DFT results

Formula  Symmetry  Theory  Result
Hf2TaSe6  C2/m  r2SCAN+rVV10  11 component of the elastic stiffness tensor in Voigt notation 44.4 GPa; 12 component of the elastic stiffness tensor in Voigt notation 17.4 GPa; 13 component of the elastic stiffness tensor in Voigt notation 39.7 GPa; 22 component of the elastic stiffness tensor in Voigt notation 131 GPa; 23 component of the elastic stiffness tensor in Voigt notation 17.9 GPa; 33 component of the elastic stiffness tensor in Voigt notation 64.7 GPa
La8RhIn3  P63mc  r²SCAN  mean Bader basin volume V_Bader of La 28.0 Å^3; mean Bader basin volume V_Bader of Rh 32.6 Å^3; mean Bader basin volume V_Bader of In 41.4 Å^3
NaCa3PtO6  R-3c  r²SCAN  cell volume per atom 12.4 Å^3/atom
Sr2MgNi4Ge3  P-4m2  r²SCAN  ε_1 at 633 nm -6.6; imaginary part of the dielectric constant at a wavelength of 633 nm 12
Gd3NiAlS7  P63  r²SCAN  compression modulus 66 GPa
SeI2  Fd-3m  r2SCAN with spin–orbit coupling  valence-band spin splitting Δ_v 0.00 meV; valence-band spin-splitting strength α_v 0.00 eV Å; spin-orbit-induced spin splitting in the conduction band 0.00 meV; spin-splitting coefficient α_CB 0.00 eV Å
Sr2MnNbO6  Pnma  r2SCAN+U  computed band gap 1.27 eV
Ca2[B3O4(OH)4]Cl  P21/c  r²SCAN  hole mass m_h at 27 degrees from [101] 6.6 m0; b-axis hole mass m_h,b 11 m0; [10−1] hole mass 19 m0